Simulation summary

Al2O3 [R3m], -1.5% uniaxial strain along [11-20] by GGA-PBE -> average strain perpendicular to the loading direction 0.500 %
half-Heusler ScAuSn [No. 216], +1.5% uniaxial strain along [001] by r²SCAN -> computed minimum direct band gap 1.424 eV
TiVO4 [No. 65] by GGA-PBE -> magnetization M 0.17 Bohr magnetons per atom
Mg4Zn3O7 [R-3m] by r²SCAN -> cell volume per atom 9.5 Å³ per atom
MgMnTi2O6 [No. 146] by PBE+U -> magnetization M 0.50 Bohr magnetons per atom
Sn5C4Ge [No. 160] by GGA-PBEsol -> D_calc 6.547 g/cm³, mean nearest-neighbor separation 2.233 angstrom, mean distance between the Sn site and its first-shell neighbors 2.174 angstrom
Ti2CN [No. 59], +1.6% uniaxial strain along [010] by GGA-PBEsol -> cell volume per atom 9.7 Å³ per atom
TaSiGe2 [No. 115] by r²SCAN -> formation energy per atom 0.67 eV/atom